LuNiSi in I4_1md by HSE06 -> calculated band gap 0.0 eV
Ba3GeS4 in P4/mmm by WC -> electron effective mass 0.27 electron masses
A15 V3Rh by HSE06 (remark: doubtful) -> density of states within about 0.2 eV of the Fermi level 0.312 states/eV per atom
MgCd3Se2Te2 in P3m1 by PBEsol -> formation energy -0.6 eV per atom
CIN in R3m by PET-MAD-S 1.6+D3(BJ) (machine-learned potential) -> volume 25 Å³ per atom
YBi2Cu3O6 in C2/m by r2SCAN -> volume 17 Å³ per atom
Mn4WIn3 in P4/mmm by PBEsol -> formation energy 0.2 eV per atom
TiSn2NbTe8 in P3m1 by BEEF-vdW -> formation energy -0.3 eV per atom